First-principles data

- Y4SnN3 (space group P6_3/mmc): r2SCAN meta-GGA thermal-conductivity-weighted median phonon mean free path at room temperature from r2SCAN BTE calculations 18.7 nm, r2SCAN BTE 4ph share of heat-carrying phonon scattering at room temperature 3.6 %
- SrMgCoN2 (space group C2/m): r2SCAN meta-GGA thermal-conductivity-weighted median phonon mean free path at room temperature from r2SCAN BTE calculations 51.8 nm, r2SCAN BTE 4ph share of heat-carrying phonon scattering at room temperature 5.3 %
- AlAsO3 (space group R-3): r²SCAN+rVV10 thermal-conductivity-weighted median phonon mean free path at room temperature from r2SCAN BTE calculations 164.5 nm, average lattice thermal conductivity κL at room temperature without isotope scattering (Boltzmann transport equation, r2SCAN) 37.90 W/m·K, r2SCAN BTE 4ph share of heat-carrying phonon scattering at room temperature 1.9 %
- FeSb4 (space group C2/m): r2SCAN meta-GGA thermal-conductivity-weighted median phonon mean free path at room temperature from r2SCAN BTE calculations 68.9 nm, r2SCAN BTE 4ph share of heat-carrying phonon scattering at room temperature 6.8 %
- Y6NiSi2S14 (space group P3): r2SCAN meta-GGA thermal-conductivity-weighted median phonon mean free path at room temperature from r2SCAN BTE calculations 41.0 nm, r2SCAN BTE 4ph share of heat-carrying phonon scattering at room temperature 5.4 %
- Li3MnO3 (space group P4_2/mnm): r2SCAN meta-GGA thermal-conductivity-weighted median phonon mean free path at room temperature from r2SCAN BTE calculations 39.1 nm, r2SCAN BTE 4ph share of heat-carrying phonon scattering at room temperature 17.9 %
- InSbTe3 (space group R3m): r²SCAN+rVV10 thermal-conductivity-weighted median phonon mean free path at room temperature from r2SCAN BTE calculations 10.0 nm, average lattice thermal conductivity κL at room temperature without isotope scattering (Boltzmann transport equation, r2SCAN) 0.75 W/m·K, r2SCAN BTE 4ph share of heat-carrying phonon scattering at room temperature 12.0 %, κ_lat along the highest-conductivity axis (T = 300 K, r2SCAN+rVV10) 1.0 W/m·K
- Bi2Sn2Te5 (space group P-3m1): r²SCAN+rVV10 thermal-conductivity-weighted median phonon mean free path at room temperature from r2SCAN BTE calculations 10.8 nm, r2SCAN BTE 4ph share of heat-carrying phonon scattering at room temperature 12.0 %, r2SCAN-BTE phonon thermal conductivity at room temperature, maximised over all directions 1.32 W/m·K